Calculated properties

When Mo_{i}[0] in ReMo2TaS8 (Pmm2) (supercell size: 24 atoms) is calculated with vdW-DF2, the computed gap between filled and empty levels is 0.000 eV.
When V_{Sb}[0] in aluminum antimonide (I-4m2) ((001)-oriented, in-plane biaxial strain of +1.6%, supercell size 54 atoms) is calculated with PBE, the computed gap between filled and empty levels is 0.000 eV.